Calculated properties

[HSE06+D3(BJ)] trigonal Hf3S2Se2Te2 in No. 156, +5.4% shear strain between [1-100] and [0001]: calculated band gap = 0.00 eV
[HSE06] tetragonal In2BaTe4 in No. 97: calculated band gap = 1.63 eV
[HISS] tetragonal Ni2PdCu3Fe6 in No. 123, -1.5% biaxial strain in the (001) plane: calculated band gap = 0.00 eV
[PBEsol+SOC] tetragonal LaKTe4 in No. 125: calculated band gap = 0.24 eV
[PBEsol] orthorhombic SnSi2 in No. 53: calculated band gap = 0.00 eV
[PBEsol] Cu2B2S3Se in Pc, +3% uniaxial strain along [100]: calculated band gap = 1.55 eV
[HSE06] Bi3NbO7 in C2221, +2.4% biaxial strain in the (010) plane, other dimensions held: calculated band gap = 3.05 eV
[LDA] tetragonal Ga3Fe in No. 136, +1.5% uniaxial strain along [100], other dimensions held: calculated band gap = 0.43 eV
[HSE06] SrMg2Au2Pb2 in R-3m: calculated band gap = 0.00 eV
[r2SCAN-L] tetragonal V2Sb in No. 139: calculated band gap = 0.00 eV
[HSE06] trigonal Al3NAs2 in No. 164: calculated band gap = 0.00 eV
[HSE06] rhombohedral TiSrSb2 in No. 166: calculated band gap = 0.00 eV
[optPBE-vdW] W2CoIr in Pmma, -2.25% biaxial strain in the (010) plane, other dimensions held: calculated band gap = 0.00 eV
[PBEsol] orthorhombic NiCoRu2Si4 in No. 65, +1.5% biaxial strain in the (010) plane: calculated band gap = 0.00 eV
[HSE06] rhombohedral Co8Zr3Sc in No. 160: calculated band gap = 0.00 eV
[TASK] orthorhombic Sb2Se3, +4.5% shear strain between [001] and [010]: calculated band gap = 1.65 eV; vs measured: unstrained Sb2Se3 (orthorhombic, Pnma): band gap = 1.2 eV (0 K, approximate)
[r2SCAN+rVV10] cubic GaCuAu2 in No. 225, on the lattice of Au2CuSn: calculated band gap = 0.00 eV
[HSE06] pyrochlore Sn2Lu2O7, at 4 GPa: calculated band gap = 4.53 eV
[r2SCAN] monoclinic NbTaLu2O8 in No. 3: calculated band gap = 3.99 eV
[HSE06] hexagonal Cd12Gd3Ca in No. 187: calculated band gap = 0.00 eV
[HSE06+D3(BJ)] C6H22N2O6P2 in P21/c: calculated band gap = 8.24 eV
[GW (G₀W₀@HSE06)] tetragonal HgSnSe2 in No. 122: calculated band gap = 1.00 eV
[HSE06] tetragonal Cd4PbSe5 in No. 139: calculated band gap = 0.00 eV
[B1WC] orthorhombic ZnCaBaP2 in No. 36: calculated band gap = 1.36 eV